According to r²SCAN, Rh₅IrB₄ (C2/m, #12) has a 400–700 nm absorption cross section per volume of a sphere in water in the small-particle limit of 19 μm²/μm³ and a 700–1350 nm absorption cross section per volume of a sphere in water in the small-particle limit of 5.1 μm²/μm³. According to r²SCAN, La2NiCuZn4 (Amm2) has a 400–700 nm absorption cross section per volume of a sphere in water in the small-particle limit of 15 μm²/μm³ and a 700–1350 nm absorption cross section per volume of a sphere in water in the small-particle limit of 5.2 μm²/μm³. According to r²SCAN, Hf₃ZrRh₄ (R3̄m, #166) has a 400–700 nm absorption cross section per volume of a sphere in water in the small-particle limit of 20 μm²/μm³ and a 700–1350 nm absorption cross section per volume of a sphere in water in the small-particle limit of 5.1 μm²/μm³. According to r²SCAN, MgAgAl (Amm2, #38) has a 400–700 nm absorption cross section per volume of a sphere in water in the small-particle limit of 9.7 μm²/μm³ and a 700–1350 nm absorption cross section per volume of a sphere in water in the small-particle limit of 2.5 μm²/μm³. According to r²SCAN, YZr2Ru3 (P4/mmm) has a 400–700 nm absorption cross section per volume of a sphere in water in the small-particle limit of 12 μm²/μm³ and a 700–1350 nm absorption cross section per volume of a sphere in water in the small-particle limit of 5.1 μm²/μm³. At the r²SCAN level, Ti₂Rh₉Zn (P4/mmm, #123) shows a 400–700 nm absorption cross section per volume of a sphere in water in the small-particle limit of 8.4 μm²/μm³ and a 700–1350 nm absorption cross section per volume of a sphere in water in the small-particle limit of 2.6 μm²/μm³. According to r²SCAN, ZrRhSi₃ (Cmmm, #65) has a 400–700 nm absorption cross section per volume of a sphere in water in the small-particle limit of 13 μm²/μm³ and a 700–1350 nm absorption cross section per volume of a sphere in water in the small-particle limit of 5.5 μm²/μm³. At the r²SCAN level, YAu₄In (P4/mmm, #123) shows a 400–700 nm absorption cross section per volume of a sphere in water in the small-particle limit of 24 μm²/μm³ and a 700–1350 nm absorption cross section per volume of a sphere in water in the small-particle limit of 2.5 μm²/μm³. According to r²SCAN, NiPdGe (P6̄2m, #189) has a 400–700 nm absorption cross section per volume of a sphere in water in the small-particle limit of 16 μm²/μm³ and a 700–1350 nm absorption cross section per volume of a sphere in water in the small-particle limit of 4.6 μm²/μm³. According to r²SCAN, VMnRu₄Si₂ (R3̄m, #166) has a 400–700 nm absorption cross section per volume of a sphere in water in the small-particle limit of 6.5 μm²/μm³ and a 700–1350 nm absorption cross section per volume of a sphere in water in the small-particle limit of 1.9 μm²/μm³. At the r²SCAN level, Ti2Ni-type Hf₂Rh shows a 400–700 nm absorption cross section per volume of a sphere in water in the small-particle limit of 12 μm²/μm³ and a 700–1350 nm absorption cross section per volume of a sphere in water in the small-particle limit of 4.7 μm²/μm³. At the r²SCAN level, HfZrInC (R3m) shows a 400–700 nm absorption cross section per volume of a sphere in water in the small-particle limit of 14 μm²/μm³ and a 700–1350 nm absorption cross section per volume of a sphere in water in the small-particle limit of 6.4 μm²/μm³. At the r²SCAN level, Zn₂Ga₅Al₂ (P1̄, #2) shows a 400–700 nm absorption cross section per volume of a sphere in water in the small-particle limit of 4.3 μm²/μm³ and a 700–1350 nm absorption cross section per volume of a sphere in water in the small-particle limit of 1.4 μm²/μm³. According to r²SCAN, CrFeRh₂ (Pmmm, #47) has a 400–700 nm absorption cross section per volume of a sphere in water in the small-particle limit of 8.6 μm²/μm³ and a 700–1350 nm absorption cross section per volume of a sphere in water in the small-particle limit of 2.6 μm²/μm³. According to r²SCAN, Mg₅Pd₆Si (Cmmm, #65) has a 400–700 nm absorption cross section per volume of a sphere in water in the small-particle limit of 34 μm²/μm³ and a 700–1350 nm absorption cross section per volume of a sphere in water in the small-particle limit of 2.9 μm²/μm³. According to r²SCAN, MnZn2Al (P4/mmm) has a 400–700 nm absorption cross section per volume of a sphere in water in the small-particle limit of 18 μm²/μm³ and a 700–1350 nm absorption cross section per volume of a sphere in water in the small-particle limit of 6.1 μm²/μm³.